Calculated properties

In2NAs (Pmn21), (100) surface, 3.9 Å film; PET-OMat-S+D3(BJ) (machine-learned potential); surface energy: 0.55 J/m2
monoclinic ordered Al₀.₄In₀.₄Ga₀.₂As₀.₄Sb₀.₆ (#6); HSE06 (remark: doubtful: it includes the strain energy of another functional's geometry); energy of mixing from In4GaAs2Sb3 and Al4GaAs2Sb3 in the Cm structure: 4.322 meV/atom
cubic lanthanum hexaboride (LaB₆) (#221), (1 1 0) face, 11.7 Å thin film; AM05; density of states within about 0.2 eV of the Fermi level: 0.207 states/eV per atom
(1 0 0)-oriented tetragonal AlNiCo₂ surface (#139), 5.3 Å thin film; PBE; mean distance to the nearest neighbour: 2.470 Å; distance between the film's outermost nuclei: 3.643 Å; shortest distance between two atoms: 2.450 Å
tetragonal ordered Mg₀.₅Zn₀.₅SnO₂ (#123); PBEsol; density: 6.120 g/cm³; mean distance to the nearest neighbour: 2.337 Å; lattice constant a: 4.765 Å; lattice constant c: 4.673 Å; mean distance from Mg to its 6 nearest neighbours: 2.367 Å; mean distance from Sn to its 6 nearest neighbours: 2.367 Å
(1 1 0)-oriented tetragonal VTaC₂ surface (#123), 10.9 Å thin film; rVV10; work function: 4.10 eV
monoclinic ordered In₀.₅Ga₀.₅P₀.₇₅Sb₀.₂₅ (#6); HSEsol; computed band gap: 0.56 eV
(112̄0)-oriented rhombohedral ordered CdS₀.₅Se₀.₅ surface (#166), 4.0 Å thin film; PET-OMat-S (machine-learned potential); surface energy: 0.30 J/m2
hexagonal Al₂La₂I (#194), neutral vacant La site (VLa), 40-atom simulation cell; r2SCAN; density of states within about 0.4 eV of the Fermi level: 0.451 states/eV per atom
(0 0 1)-oriented monoclinic CdNiSb₄ surface (#14), 13.3 Å thin film; PET-OMat-S (machine-learned potential); surface energy: 0.29 J/m2
(1 1 1)-oriented simple cubic germanium surface, 4.6 Å thin film; SevenNet-0 (machine-learned potential); surface energy: 0.46 J/m2 [measured: Ge (Fd-3m): surface energy = 1.1 J/m² ((111) face, fracture energy, fracture experiments)]
hexagonal hafnium monocarbide (HfC) (#194), (0001) face, 9.3 Å thin film; PBE; computed smallest direct gap: 0.504 eV